DFT results

WC predicts that monoclinic In2Al2S5O (C2, no. 5) (remark: doubtful: it includes the strain energy of another functional's geometry) has an excess enthalpy over a mechanical mixture of R32 InAlO3 and R32 InAlS3 of 72.78 meV/atom.